One H2 molecule in normal-density amorphous SiO2 generated by bond switching (at one cell's lowest site, centred 2.83 Å from the nearest atom of the undisturbed glass, closest contact H to O 2.53 Å, at rest) was studied in r²SCAN+rVV10 (remark: the glass is a bond-switching model), where its harmonic vibrational frequency of the guest's highest mode with the glass atoms frozen equals 4360 cm-1, its 2nd highest harmonic normal-mode frequency of the gas species with the glass network fixed equals 330 cm-1, its harmonic wavenumber ν̃ of the 3rd highest guest mode in a rigid glass matrix equals 270 cm-1, its ω_harm of the guest (4th highest mode, fixed host) equals 240 cm-1 and its ω_harm of the guest (5th highest mode, fixed host) equals 130 cm-1.